Co10B4CTe (I422) by PBE -> lattice constant a 5.363 Å, lattice constant c 10.44 Å, density 8.537 g/cm³, mean distance to the nearest neighbour 2.037 Å, shortest distance from C to its first shell of neighbours 2.092 Å, longest distance from C to its first shell of neighbours 2.092 Å
Zr2TiMoSi8 (P2, #3) by PBE -> lattice constant a 6.082 Å, lattice constant b 4.916 Å, lattice constant c 6.103 Å, density 5.017 g/cm³, mean distance to the nearest neighbour 2.564 Å, β of the conventional cell 92.07 °
Fe3Ni5Zn2 (P4/mmm, #123), ε_biax = +1.5% in the (001) plane by PBE -> lattice constant a 2.619 Å, lattice constant c 17.16 Å, density 8.352 g/cm³, mean distance to the nearest neighbour 2.511 Å, shortest distance from Fe to its first shell of neighbours 2.495 Å, longest distance from Fe to its first shell of neighbours 2.619 Å
K2SnCl6 (Fm-3m, #225) by LDA -> lattice constant a 9.623 Å, density 3.053 g/cm³, mean distance to the nearest neighbour 2.634 Å, shortest distance from Cl to its first shell of neighbours 2.415 Å, longest distance from Cl to its first shell of neighbours 2.415 Å; vs lab value: a = 9.99 Å (K2PtCl6 type (J1_1)), density = 2.687 g/cm³ (specific gravity)
rhombohedral BiFeO3 (R3c, #161), ε_biax = +1% in the (0001) plane by PBE -> lattice constant a 5.677 Å, lattice constant c 13.92 Å, density 8.025 g/cm³, mean distance to the nearest neighbour 2.030 Å, shortest distance from Bi to its first shell of neighbours 2.303 Å, longest distance from Bi to its first shell of neighbours 2.517 Å; vs lab value: unstrained BiFeO3 (R3c): density = 8.4 g/cm³; unstrained BiFeO3 (rhombohedral perovskite, R3c): a = 5.581, c = 13.876 Å (powder, calcined at 800 C, multiphase sample, XRD Rietveld)
Co3NiGe2 (Pm) by PBEsol -> lattice constant a 4.972 Å, lattice constant b 3.765 Å, lattice constant c 7.172 Å, density 9.420 g/cm³, mean distance to the nearest neighbour 2.351 Å, β of the conventional cell 91.01 °
TaWSSe3 (P3m1, #156) by PBE+D3(BJ) -> lattice constant a 3.322 Å, lattice constant c 12.52 Å, density 8.799 g/cm³, mean distance to the nearest neighbour 2.520 Å
δ-MoN (P63mc, #186) by PBE+D3(BJ) -> lattice constant a 5.694 Å, lattice constant c 5.646 Å, density 9.214 g/cm³, mean distance to the nearest neighbour 2.139 Å, shortest distance from Mo to another atom 2.124 Å; vs lab value: a = 5.725, c = 5.608 Å (hexagonal, N superlattice); MoN (phase not stated): density = 9180 kg/m³